First-principles data

According to r2SCAN with HSE06 band edges, antisite N on the Te sublattice in Li8N2Te (I41md) has a unpaired electrons (charge +1) of 2, a unpaired electrons (charge 0) of 1 and a unpaired electrons (charge -1) of 0.00.